First-principles data

Within r²SCAN, TiPS [Immm] is found to have a ⟨q_Bader⟩(Ti) of 1.67 e, a ⟨q_Bader⟩(P) of -0.73 e and a ⟨q_Bader⟩(S) of -0.94 e.

Within r²SCAN, EuPS3 [P2_1/c] is found to have a ⟨q_Bader⟩(Eu) of 1.55 e, a ⟨q_Bader⟩(P) of 1.31 e and a ⟨q_Bader⟩(S) of -0.95 e.

SmOF [Pnma] was studied in r²SCAN, where its ⟨q_Bader⟩(Sm) equals 2.23 e, its ⟨q_Bader⟩(O) equals -1.38 e and its ⟨q_Bader⟩(F) equals -0.85 e.

Within r²SCAN, Cs2Sb4O11 [C2/m] is found to have a ⟨q_Bader⟩(Cs) of 0.90 e, a ⟨q_Bader⟩(Sb) of 3.07 e and a ⟨q_Bader⟩(O) of -1.28 e.

Hf2CoAl8 [P4/mmm] was studied in r²SCAN, where its ⟨q_Bader⟩(Hf) equals 0.80 e, its ⟨q_Bader⟩(Co) equals -4.13 e and its ⟨q_Bader⟩(Al) equals 0.32 e.

AlP3 [R-3m] was studied in r²SCAN, where its ⟨q_Bader⟩(Al) equals 2.05 e and its ⟨q_Bader⟩(P) equals -0.68 e.

Hf2Ti3TaN6 [C2/m] was studied in r²SCAN, where its ⟨q_Bader⟩(Hf) equals 2.10 e, its ⟨q_Bader⟩(Ti) equals 1.78 e, its ⟨q_Bader⟩(Ta) equals 1.95 e and its ⟨q_Bader⟩(N) equals -1.92 e.

Within r²SCAN+rVV10, Fr2AgI5 [Fmmm] is found to have a ⟨q_Bader⟩(Fr) of 0.83 e, a ⟨q_Bader⟩(Ag) of 0.31 e and a ⟨q_Bader⟩(I) of -0.39 e.